Simulation summary

The reaction Hf(PEt3)* + 4 F* → Hf vacancy + HfF4(PEt3)(g) at a top Hf atom (originally bonded to 6 F; already out on the surface, 6.3 Å from its lattice site) on F-covered monoclinic HfO2(-111), 18.3 F atoms/nm² (on a reconstructed surface, cell area 1.31 nm²) was studied in rev-vdW-DF2//r2SCAN+rVV10 (remark: not checked against measurements; the surface has many rebuilt forms, and lower ones may exist; the surface is metastable, as it has a lower form), where its energy change on desorption of the etch product equals 2.83 eV.
Within HSE06-D3(BJ)//r2SCAN+rVV10, the reaction Mn(dmpe)* + 2 Cl* → Mn vacancy + MnCl2(dmpe)(g) (dmpe = 1,2-bis(dimethylphosphino)ethane) at a top Mn atom (originally bonded to 5 Cl) on MnCl2(10-14) (1.58 nm² cell) (remark: not checked against measurements) is found to have an energy change on desorption of the etch product of 3.29 eV.
Within ωB97M-V//r2SCAN+rVV10, the reaction Al(OiPr)3* → Al vacancy + Al(OiPr)3(g) at a top Al atom (originally bonded to 6 F) on six-coordinate site of α-AlF3(01-12) (1.92 nm² slab cell) (remark: not checked against measurements; a state may be metastable) is found to have an energy change on desorption of the etch product of 5.59 eV.
Within rev-vdW-DF2//r2SCAN+rVV10, the reaction Zr(OCH3)3* + F* → Zr vacancy + ZrF(OCH3)3(g) at a top Zr atom (originally bonded to 6 F) on (-111) face of β-ZrF4 (1.80 nm² slab cell) (remark: not checked against measurements; a state may be metastable) is found to have an energy change on desorption of the etch product of 2.53 eV.
The reaction Sc(acnac)* + 2 F* → Sc vacancy + ScF2(acnac)(g) (acnac = 4-iminopent-2-en-2-olate) at a top Sc atom (originally bonded to 5 F) on 5-fold site on the ScF3(100) surface (1.62 nm² slab cell) was studied in r2SCAN+rVV10 (remark: not checked against measurements; includes a rearrangement of the surface; the vacancy's form may be peculiar to r2SCAN+rVV10), where its energy change on desorption of the etch product equals 5.29 eV.
Within rev-vdW-DF2//r2SCAN+rVV10, the reaction Zr(CF3COO)3* + F* → ZrF(CF3COO)3(g) at the added Zr atom (originally bonded to 6 F) on β-ZrF4(100) with one added ZrF4 unit (1.54 nm² cell) (remark: not checked against measurements) is found to have an energy change on desorption of the etch product of 2.74 eV.